DFT results

crystal  symmetry  theory  avg. NN distance at the Pt site (14 neighbors) [Å]
PtNb4  C2/m, #12  r2SCAN  3.006